First-principles data

| Formula | Symmetry | Theory | Result |
|---|---|---|---|
| V2CrCo3Ga2 | Pn-3m | r2SCAN | field gradient Vzz (V) -0.73 ×10²¹ V/m²; field gradient's asymmetry (V) 0.00; quadrupole coupling size (V) 0.916 MHz; highest NQR line (V) 0.196 MHz; field gradient Vzz (Cr) 0.00 ×10²¹ V/m²; field gradient Vzz (Co) -1.45 ×10²¹ V/m² |
| TbHg | Pm-3m | r2SCAN | states at the Fermi level per eV per atom of its element (Tb 5d) 1.24; states at the Fermi level per eV per atom of its element (Hg 5d) 0.039 |
| MgTiCo2 | Fm-3m | r2SCAN | mean Bader charge (Mg) 1.56 e; mean Bader charge (Ti) 1.24 e; mean Bader charge (Co) -1.40 e |
| CsLiTlCl3 | P2_1/m | HSE06 | calculated least direct gap 4.72 eV; calculated band gap with spin-orbit coupling 4.54 eV; calculated least direct gap with spin-orbit coupling 4.55 eV |